Simulation summary

At the r2SCAN+rVV10 level, the removal of one surface atom as CO2(g) on (000-1) face of 4H-SiC with one H on each top C atom, after adsorbing 6.1 O atoms per nm² (0.98 nm² supercell) (remark: not checked against measurements; a rebuilt layer, which a real surface needn't reach; an upper bound; on the hexagonally stacked one of this polytype's two terraces; this coverage is unstable against its neighbours, or a lower structure was missed) shows a ΔE_removal at the most favorable site found, with any ligands drawn from the surface of -0.20 eV. According to HSE06//r2SCAN+rVV10, the removal of one surface atom as GeF(g) on H-terminated Ge(111) (one H per top Ge atom) with 4.8 H per nm² replaced by F (1.25 nm² supercell) (remark: not checked against measurements; an upper bound; its electronic state is in doubt) has a ΔE_removal at the most favorable site found, with any ligands drawn from the surface of 4.55 eV. At the rev-vdW-DF2//r2SCAN+rVV10 level, the removal of one surface atom as Au(g) on bare Au(111) (0.87 nm² cell) (remark: not checked against measurements; an upper bound) shows a ΔE_removal at the most favorable site found, with any ligands drawn from the surface of 4.09 eV. At the r2SCAN+rVV10 level, the removal of one surface atom as ZrF(g) on formerly bare ZrN(100) after exchanging 4.8 N per nm² for F at 3 F per N (0.84 nm² supercell) (remark: not checked against measurements; a rebuilt layer, which a real surface needn't reach; an upper bound; its electronic state is in doubt) shows a ΔE_removal at the most favorable site found, with any ligands drawn from the surface of 5.09 eV. At the rev-vdW-DF2//r2SCAN+rVV10 level, the removal of one surface atom as CH4(g) on diamond(111), with one H on each top C atom, after adsorbing 13.7 H per nm² (0.88 nm² supercell) (remark: not checked against measurements; a rebuilt layer, which a real surface needn't reach; an upper bound) shows a ΔE_removal at the most favorable site found, with any ligands drawn from the surface of 3.78 eV. According to HSE06//r2SCAN+rVV10, the removal of one surface atom as GeH(g) on initially bare Si0.5Ge0.5(100), with buckled dimers (p(2×2)), after adsorbing 3.3 H per nm² (1.23 nm² cell) (remark: not checked against measurements; an upper bound; one random arrangement of the alloy) has a ΔE_removal at the most favorable site found, with any ligands drawn from the surface of 5.82 eV. According to HSE06//r2SCAN+rVV10, the removal of one surface atom as AlF3(g) on AlN(0001) carrying 0.75 F per outermost Al atom, with 3.0 N/nm² each replaced by 3 F (1.00 nm² supercell) (remark: not checked against measurements; a rebuilt layer, which a real surface needn't reach; an upper bound; the polar slab has an unscreened field) has a ΔE_removal at the most favorable site found, with any ligands drawn from the surface of 2.49 eV. At the r2SCAN+rVV10 level, the removal of one surface atom as SiF4(g) on initially bare Si(111), with adatoms and rest atoms (2×2), after adsorbing 7.8 HF per nm² (1.53 nm² cell) (remark: not checked against measurements; a rebuilt layer, which a real surface needn't reach; an upper bound) shows a ΔE_removal at the most favorable site found, with any ligands drawn from the surface of 1.12 eV.